DFT results

c-C(CH2CH3)(SiH3)CHCHCHCH on CoSi2(110) with mixed Co/Si termination by rev-vdW-DF2 (remark: this method missed its lab check) => adsorption energy, with more negative values meaning stronger binding -1.55 eV, ΔEf (vs. CH4(g), SiH4(g), H2(g)) 5.67 eV
Si40O40N18C10H14 model of amorphous SiOCN with 11 at.% hydrogen, reaction Si-O + NH3 → Si-NH2 + H-O of one molecule with one Si-O bond, at one 1.68 Å bond picked for a low transition state, with the attacked Si bonded to 2 O, 1 N and 1 C, and the leaving O to 2 Si at an angle of 153° to the bond by PBE0-D3(BJ) on r2SCAN+rVV10 geometries (remark: the glass is a bond-switching model) => computed Γ-point band gap of the cell before the molecule is introduced 6.46 eV, computed HOMO–LUMO gap of the reactant-complex cell at Γ 6.44 eV, computed product-state energy gap of the cell at the Gamma point 6.47 eV
SiCl4 on the bare ZrN(100) surface, coverage 0.73 per nm², reacted: split into SiCl3 (on Zr) and Cl (on Zr), 1 Si-Cl bond opened by r2SCAN+rVV10 (remark: this method missed its lab check; other products may be lower) => energy of reactive adsorption from the gas phase, negative for exothermic adsorption -4.09 eV
L21 LaAg2In, r2SCAN structure by r2SCAN + Boltzmann transport with a constant relaxation time (remark: this method missed its lab check on Hall coefficients for a constant mean free path; the lattice has imaginary phonons at 295 K in one or more functionals) => initial slope dρ_H/dB of the ordinary Hall resistivity at 295 K (negative if electron-like) 0.182 ×10⁻¹⁰ m³/C
a-SiO2 with a surface OH coverage of 4.1 per nm², inhibitor layer of trimethoxy(phenyl)silane (bound by SiPh(OMe)3 + H* → SiC8H11O2* + CH4O), 1.45 nm² cell, 0.7 molecules per nm² by r2SCAN+rVV10 (remark: one patch of a glass that a learned potential made; the slab has a lower form; this layer may not form) => van der Waals footprint of the molecules as a fraction of the surface area 0.32, widest opening diameter 8.3 angstrom, mean height of the topmost atoms of the molecules above the surface 4.9 angstrom
O-precovered Rh(111) (9.9 O per nm²) with adsorbed CO2, 1.01 nm² cell by optB88-vdW//rev-vdW-DF2 (remark: the same calculation in rev-vdW-DF2 missed its lab check on clean surfaces; the search may have missed a lower arrangement of the layer) => adsorption energy, with more negative values meaning stronger binding -0.29 eV, adsorption energy difference from the bare surface (positive if weaker) -0.06 eV
an O vacancy near the interface of HfO2 on Si(001), 3.8 Å into the amorphous HfO2 from interface 1, the upper (001) face of Si against HfO2, at a site bonded to 4 Hf by HSE06 hybrid DFT (remark: one site in one model; one charge is only metastable; not converged with the cell's size; a lower structure may be missing; this method missed its lab check) => +2/+1 CTL with respect to the VBM of Si 2.02 eV, EC − Et (+2/+1, Si) -0.89 eV, thermodynamic transition level ε(+2/+1) relative to the valence band maximum of amorphous HfO2 4.32 eV, E_CBM(a-HfO2) − ε(+2/+1) 1.23 eV, +2/0 CTL with respect to the VBM of Si 1.91 eV, EC − Et (+2/0, Si) -0.79 eV
3L-MoS2 with AbA/CaC/AbA stacking order, sites lettered from the bottom, anions in capitals by HSE06 on r2SCAN+rVV10 geometries (remark: not checked against measurements) => VBM at Γ relative to the vacuum level above -5.857 eV, VBM weight on layer 1 from the bottom 22 %, VBM weight on layer 2 from the bottom 56 %, VBM weight on layer 3 from the bottom 22 %, E_CBM(K) − E_vac (top side) -4.270 eV, layer 1 contribution to the CBM (layers counted from the bottom) 0.00 %
sublimation 1/2 Al2(dmap)2(Me)4(s) → AlC7H18NO(g), molecular crystal, space group P21/c, 4 formula units per primitive cell, hypothetical packing copied from the In analogue, an ordered model of a disordered crystal by rev-vdW-DF2 (remark: this method missed its lab check on differences between like compounds; this functional's sublimation energies depend on the pseudopotentials) => vibrationless sublimation energy Δ_subE at 0 K 123.0 kJ/mol, estimated sublimation enthalpy ΔH_sub at 298 K (static ΔE_sub − 2RT) 118.1 kJ/mol
PbH⁺ formation from gas-phase PbH2 (e⁻ + PbH2 → PbH⁺ + H + 2e⁻) by B2GP-PLYP-D3(BJ)//ωB97X-D3(BJ) (remark: not checked against measurements) => 0 K thermochemical threshold energy 9.30 eV
Al(CH3)2(ads) → Al(CH3)(ads) + CH3(ads) on mixed-terminated (Al/Ni) NiAl(110) by harmonic transition-state theory on rev-vdW-DF2 (remark: this method missed its lab check on barriers) => log10(kf/s⁻¹) at 200 °C 7.2, log10(kf/s⁻¹) at 300 °C 8.0, log10(kf/s⁻¹) at 400 °C 8.5, log10 of the reverse rate constant in s⁻¹ at 300 °C, per site at unit coverages 11.1
monoclinic HfO2 in P21/c, As on O's site, on the O site with 4 Hf neighbours at a mean 2.20 Å, net spin 0 μB at charge +3 and 1 μB at charge +2, in a metastable form at charge +2 by HSE06 + one-dimensional multiphonon theory (remark: it has rearranged away from the named sites; one charge is never the lowest (negative U); from an extrapolated curve; near or past the s-wave limit, so it only shows fast capture; such values missed their lab check badly, and real capture can be far faster) => electron trapping cross-section at room temperature, direct multiphonon mechanism, trap charge +3 before capture 4.7e-14 cm², electron trapping cross-section at 150 K, direct multiphonon mechanism, trap charge +3 before capture 7.5e-14 cm², electron trapping cross-section at 450 K, direct multiphonon mechanism, trap charge +3 before capture 3.9e-14 cm², Cn (300 K, direct multiphonon capture, defect charge q = +3 before capture) 4.4e-07 cm³/s, apparent activation energy for thermally activated electron capture, from σn(T) near 300 K, capture at charge +3 -0.01 eV
low-density non-crystalline InGaZnO4 (mass density 5.24 g/cm³), O atom (bonded to 1 Ga and 2 Zn; 3.34 Å from the defect) at an O vacancy holding two H (charge +2; as one H on metal and a hydroxyl; the missing O was bonded to 2 Ga and 2 Zn; nearest metals Ga at 1.8 Å, Ga at 1.9 Å, Zn at 2.6 Å, Zn at 3.4 Å and Zn at 3.6 Å) by LAK on r2SCAN geometries (remark: such values missed their lab check; a learned potential made the glass; includes a lasting rearrangement of the glass) => ¹⁷O QCC (C_Q) -3.08 MHz
clean NiSi(010) (Pnma setting, b the shortest axis), Br atom (bonded to Si of the surface) of reacted HBr (split into Br (on Si) and H (on Si)), coverage 0.89 per nm² by r2SCAN ΔSCF on r2SCAN+rVV10 geometries (remark: its lab check passed, but had no case like this; the thin slab distorts; the surface is metastable, as it has a lower form; other products may be lower) => EB(Br 3d5/2) (EF = 0, calibrated to one experimental line) 68.82 eV
diamond cubic Si in Fd-3m, Sb on Si's site next to interstitial Cl, net spin 0 μB at charge +2 and 1 μB at charge +1 by HISS + one-dimensional multiphonon theory with HSE06 coupling (remark: one charge is never the lowest (negative U); the pair isn't bound at some charges; such values missed their lab check badly, and real capture can be far faster) => hole capture cross-section σp at room temperature via direct multiphonon emission, defect charge q = +1 before capture 1.1e-19 cm²
m-zirconium dioxide, Mo on the Zr site (MoZr), charge +2 by r2SCAN meta-GGA (remark: such values missed their lab check, which had only other elements) => Zr 3d EB(defective) − EB(pristine) in the initial-state picture for an atom 3.4 Å from the defect centre 0.44 eV, initial-state Zr 3d core-level binding energy shift relative to the pristine crystal, averaged over 2 atoms at 3.5 Å from the defect center (lower value of 2 inequivalent site types at that distance) 0.32 eV, initial-state ΔEB(Zr 3d) w.r.t. perfect crystal (avg. of 2 atoms at r = 3.5 Å from defect center, higher-valued of 2 site types at this r) 0.41 eV, initial-state Zr 3d core-level binding-energy shift relative to the perfect crystal (single atom 3.6 Å from the defect center, lower value of the 2 inequivalent sites at that distance) 0.26 eV, initial-state Zr 3d core-level binding energy shift relative to the pristine crystal for an atom 3.6 Å from the defect center (higher value of 2 inequivalent site types at that distance) 0.34 eV, Zr 3d EB(defective) − EB(pristine) in the initial-state picture for an atom 4.0 Å from the defect centre 0.53 eV
a-In-Ga-O (cation ratio In:Ga = 1:1), hydroxyl's O at interstitial H (charge +1) by HSE06 on r2SCAN geometries (remark: such values missed their lab check; a learned potential made the glass; some sites include a lasting rearrangement of the glass) => average magnitude of C_Q = e²qQ/h for ¹⁷O across 16 sites 5.60 MHz, ¹⁷O C_Q magnitude (min of 16 sites) 3.46 MHz, largest absolute ¹⁷O NQCC (C_Q) of 16 oxygen sites 6.95 MHz, 1σ spread in the magnitude of C_Q(¹⁷O) across 16 sites 0.89 MHz, size of the quadrupole coupling C_Q of ¹⁷O (mean over the 3 sites where it's bonded to 2 In) 5.81 MHz, average absolute ¹⁷O quadrupole coupling constant C_Q for the 5 sites where O is bonded to 2 In and 1 Ga 5.70 MHz
wurtzite-structure AlN containing 16.7 at.% calcium and 16.7 at.% hafnium relative to total cations, stress-free, one quasi-random Al32Ca8Hf8N48 cell by GGA-PBEsol => longitudinal wave velocity along the c axis at constant electric displacement 7.07 km s⁻¹
the aqueous equilibrium NH3OH⁺ ⇌ NH2OH + H⁺, ligand, in any protonation state: hydroxylamine by DLPNO-CCSD(T)/CBS//B3LYP-D4 plus ωB97M-V/SMD solvation with no outer waters and a literature proton hydration energy (remark: the same calculation in ωB97M-V/SMD missed its lab check; the method's mean absolute error on like measurements is 3.2 log units) => acid dissociation exponent at 25 °C 1.6
clean Ru(0001), reaction HfCl4 → HfCl3* + Cl* at a full inhibitor layer of (dimethylamino)trimethylsilane (bound by SiMe3(NMe2) → SiC5H14N* + ½ H2; 1.9 per nm²), 1.57 nm² cell, gas at 10 Pa by transition-state theory on optB88-vdW//r2SCAN+rVV10 (remark: not checked against measurements; from a constrained structure, not a true saddle; the inhibitors move aside, over an unknown barrier; the top may be a constrained point on the way into the layer; with estimated vibrations) => Arrhenius activation energy Ea with the adsorbed state as initial state, T = 250 °C 0.88 eV, log10 of the forward rate constant from the adsorbed state (s⁻¹) at 250 °C 4.5, log kb (base 10, backward reaction, s⁻¹) at 250 °C -4.6, base-10 logarithm of the reactive sticking coefficient, 250 °C -8.2
the reaction 15 CuAl2(s) + Al(CH3CH(CH2)CH3)3(g) → 4 Al4C3(s) + 15 CuAl(s) + 27/2 H2(g) by RPBE//rev-vdW-DF2 (remark: this method missed its lab check, putting depositions too far uphill) => reaction energy without zero-point or thermal corrections 4.14 eV, Gibbs free energy of reaction at 200 °C and 1 bar partial pressure of each gas -4.71 eV, Gibbs free energy of reaction at 300 °C and 1 bar partial pressure of each gas -5.93 eV, Gibbs free energy of reaction at 400 °C and 1 bar partial pressure of each gas -7.16 eV
stack of amorphous HfO2 and amorphous SiO2 between TiN(001) electrodes with 1.7 more O per nm², interface 2 (with the amorphous SiO2) by r2SCAN meta-GGA (remark: one small model of the interface; the same calculation in HSE06 failed its lab check on electron barriers) => hole injection barrier from the electrode Fermi level into the oxide valence band 3.56 eV
surface reaction SiClF3* → SiClF2* + F* on the Si-terminated IrSi(011) surface (axes b < a < c) by RPBE//rev-vdW-DF2 => transition-state energy referenced to the vapor-phase reactant 1.18 eV
SiMe3(NMe2) adsorbed on bare GaAs(110), coverage 0.74 per nm², intact by ωB97M-V//r2SCAN+rVV10 (remark: the same calculation in r2SCAN+rVV10 missed its lab check) => Ead (negative values indicate attraction to the surface) -1.19 eV
reaction Rh(Me-amd)(CO)* → Rh(Me-amd)* + CO* on Al/Rh-terminated RhAl(110), Me-amd: N,N'-dimethylacetamidinate by rev-vdW-DF2 (remark: this method missed its lab check) => activation energy from the adsorbed reactant 0.85 eV
amorphous Al2O3 with a surface fluorine density of 7.2 nm⁻², surface Al atom (bonded to F and 3 O; 1.6 Å below the adsorbate-free surface's top heavy atom) beside intact adsorbed EtSH, coverage 0.90 per nm² by HSE06 ΔSCF on r2SCAN+rVV10 geometries (remark: its lab check passed, but had no case like this; one small patch, and a learned potential made the glass; the surface is metastable, as it has a lower form; a bond of the surface opens) => Al 2p3/2 core-level shift with respect to the substrate line -0.09 eV
decomposition of surface-bound C2H5 to surface-bound CH3CH and hydrogen adatom on Ni(111) by rev-vdW-DF2 => d(C–H) at the transition state for the bond being cleaved 1.61 angstrom, imaginary frequency of the transition state (magnitude, rigid slab) 863 cm-1, net Bader charge of the adsorbate at the transition state -0.31 e, ΔZPE‡ (forward) -0.14 eV
oxidative addition reaction [Ru(tmm)(CO)2] + N2H4 → [Ru(NH2)2(tmm)(CO)2] in the gas phase, tmm: trimethylenemethane by ωB97M-V on a saddle from the learned potential OrbMol-v2 (remark: not checked against measurements; DFT didn't confirm this saddle) => transition-state electronic energy relative to the separated reactants (triplet path) 221.6 kJ/mol
Ruddlesden-Popper Sr3Ti2O7 with 2 Hf for Ti in 2 formula units, lowest arrangement found, stress-free, space group Cc by GGA-PBEsol (remark: not checked against measurements) => frequency of the lowest optical mode at Γ in the 24-atom cell without LO-TO splitting 69 cm-1, ω_max(Γ) (optical modes, 24-atom cell, no LO-TO splitting) 835 cm-1
cassiterite (stannic oxide), Mg on the Sn site (MgSn), charge +1, spin 3/2, about Cs symmetry by r2SCAN on HSE06 geometries (remark: a lower, rearranged state exists; the ground state is unsure) => net spin magnetization summed over all Mg sites -0.01 electrons, net spin magnetization summed over all O sites 3.07 electrons, net spin magnetization summed over all Sn sites -0.06 electrons
conversion of MoO2Br2 and SiH3N(CH3)2 into MoO2(N(CH3)2)Br and SiH3Br by ligand exchange in the vapor phase by ωB97M-V//ωB97X-D3(BJ) => Eckart tunnelling factor κ at 100 °C for the highest TS 1, Eckart tunnelling factor κ at 200 °C for the highest TS 1, Eckart tunnelling factor κ at 300 °C for the highest TS 1, Eckart tunnelling factor κ at 400 °C for the highest TS 1
iPrCpH adsorbed on bare Cu(111), coverage 1.14 per nm², intact by r2SCAN+rVV10 => shortest bond from adsorbate C to surface Cu 2.22 angstrom, largest change in C–C bond distance upon adsorption 0.044 angstrom, largest C-H bond length change, adsorbed minus free molecule 0.016 angstrom